DFT results

Calculations on ErMgSn (I4/mmm) with r2SCAN yield an Er 5d projected DOS at the Fermi level (states/eV per Er atom) of 0.56, a Sn 5s projected DOS at the Fermi level (states/eV per Sn atom) of 0.010 and a Sn 5p projected DOS at the Fermi level (states/eV per Sn atom) of 0.22. Calculations on Ca2MnGaO5 (Ima2) with r2SCAN+U yield a Ca 3d projected DOS at the Fermi level (states/eV per Ca atom) of 0.002, a Mn 3d projected DOS at the Fermi level (states/eV per Mn atom) of 0.26, a Ga 4s projected DOS at the Fermi level (states/eV per Ga atom) of 0.001, a Ga 4p projected DOS at the Fermi level (states/eV per Ga atom) of 0.004 and an O 2p projected DOS at the Fermi level (states/eV per O atom) of 0.053. Calculations on Sc5HfNi6 (Immm) with r2SCAN yield a Sc 3d projected DOS at the Fermi level (states/eV per Sc atom) of 0.60, a Hf 5d projected DOS at the Fermi level (states/eV per Hf atom) of 0.67 and a Ni 3d projected DOS at the Fermi level (states/eV per Ni atom) of 0.50. Calculations on CaRh4P3 (P4/mmm) with r2SCAN yield a Ca 3d projected DOS at the Fermi level (states/eV per Ca atom) of 0.18, a Rh 4d projected DOS at the Fermi level (states/eV per Rh atom) of 0.44 and a P 3p projected DOS at the Fermi level (states/eV per P atom) of 0.20. Calculations on Mg3Ni2Rh (P-3m1) with r2SCAN yield a Ni 3d projected DOS at the Fermi level (states/eV per Ni atom) of 0.17 and a Rh 4d projected DOS at the Fermi level (states/eV per Rh atom) of 0.18. With r2SCAN, we obtain for Y2Cu5Zn5 (Pmmm) an Y 4d projected DOS at the Fermi level (states/eV per Y atom) of 1.25, a Cu 3d projected DOS at the Fermi level (states/eV per Cu atom) of 0.11 and a Zn 3d projected DOS at the Fermi level (states/eV per Zn atom) of 0.012. Calculations on HfRu2IrB (P4/mmm) with r2SCAN yield a Hf 5d projected DOS at the Fermi level (states/eV per Hf atom) of 0.029, a Ru 4d projected DOS at the Fermi level (states/eV per Ru atom) of 0.47, an Ir 5d projected DOS at the Fermi level (states/eV per Ir atom) of 0.26 and a B 2p projected DOS at the Fermi level (states/eV per B atom) of 0.009. With r2SCAN+U+rVV10, we obtain for K2AgCuCl6 (C2/m) an Ag 4d projected DOS at the Fermi level (states/eV per Ag atom) of 0.33, a Cu 3d projected DOS at the Fermi level (states/eV per Cu atom) of 0.099 and a Cl 3p projected DOS at the Fermi level (states/eV per Cl atom) of 0.14.